Crystal	Space group	Case	Theory	Result	experiment
Ba4As2HBr	R-3m	-1.5% biaxial strain in the (0001) plane	r²SCAN	unit cell dimension a 4.686 angstrom; c 44.45 angstrom; mass density 4.598 g/cm³; avg. NN distance r_NN 3.240 angstrom; shortest Br–neighbor distance in the first coordination shell 3.529 angstrom; longest center-to-vertex distance in the Br coordination polyhedron 3.529 angstrom	-
ordered Mg0.75Zn0.25O	No. 47	at p = 8 GPa	r²SCAN	unit cell dimension a 2.943 angstrom; lattice parameter b 4.156 angstrom; c 5.880 angstrom; mass density 4.670 g/cm³; avg. NN distance r_NN 2.069 angstrom; shortest Mg–neighbor distance in the first coordination shell 2.052 angstrom	-
Cs2AuAs	Cmcm	-0.75% biaxial strain in the (001) plane	r²SCAN	unit cell dimension a 11.05 angstrom; lattice parameter b 7.759 angstrom; c 6.853 angstrom; mass density 6.077 g/cm³; avg. NN distance r_NN 3.092 angstrom; shortest Au–neighbor distance in the first coordination shell 2.500 angstrom	-
TiAg	No. 51	-	r²SCAN	unit cell dimension a 4.657 angstrom; lattice parameter b 2.911 angstrom; c 5.059 angstrom; mass density 7.543 g/cm³; avg. NN distance r_NN 2.865 angstrom	-
SbSeI	No. 12	-	r2SCAN+D3(BJ)	unit cell dimension a 7.133 angstrom; lattice parameter b 4.119 angstrom; c 13.62 angstrom; mass density 5.521 g/cm³; avg. NN distance r_NN 2.921 angstrom; mean bond length at the I site for 3-fold coordination 3.176 angstrom	SbSeI (Pnma): density = 5.88 g/cm³ (298 K, X-ray)
MgHf3N4	No. 221	-	GGA-PBEsol	unit cell dimension a 4.467 angstrom; mass density 11.47 g/cm³; avg. NN distance r_NN 2.233 angstrom	-
LiScSn2O6	R3	+1.2% uniaxial strain along [0001]	HSE	unit cell dimension a 5.277 angstrom; c 14.29 angstrom; mass density 5.568 g/cm³; avg. NN distance r_NN 2.038 angstrom; shortest Li–neighbor distance in the first coordination shell 2.051 angstrom; longest center-to-vertex distance in the Li coordination polyhedron 2.051 angstrom	-
ordered Ge0.5Si0.5O2	No. 109	uniaxially strained by +2% along [110]	r²SCAN	unit cell dimension a 6.116 angstrom; c 5.526 angstrom; mass density 5.295 g/cm³; avg. NN distance r_NN 1.782 angstrom; shortest O–neighbor distance in the first coordination shell 1.759 angstrom; longest center-to-vertex distance in the O coordination polyhedron 1.889 angstrom	-